First-principles data

The reaction O-H* + Co(acac)3 → O-Co(acac)2* + Hacac (first ligand exchange) on α-cristobalite SiO₂(101) surface with a single-silanol density of 4.9 nm⁻² (1.63 nm² slab cell) was studied in RPBE//r2SCAN+rVV10 (remark: not checked against measurements), where its ΔE_ads before reaction (negative if bound) equals 0.33 eV, its overall reaction energy, from separated reactants to separated products equals 1.00 eV, its ΔE_rxn from the separated reactants to the adsorbed products, prior to desorption equals 1.06 eV and its E_des of the gaseous product equals -0.06 eV.

Within rev-vdW-DF2//r2SCAN+rVV10, the etch step (*Ge)(*GeH)2Ge• + C2F6(g) → (*Ge)(*GeH)2GeF + CF3(CF2)(g) (the dangling bond taking F from C2F6) on Ge(110), with one H on each top Ge atom (1.36 nm² cell) (remark: not checked against measurements) is found to have an energy of adsorption before reaction (negative = favourable) of -0.18 eV, an energy of the separated products relative to the separated reactants of 0.52 eV, a ΔE (separated reactants → adsorbed products) of 0.29 eV and a desorption energy of the gas-phase product of 0.23 eV.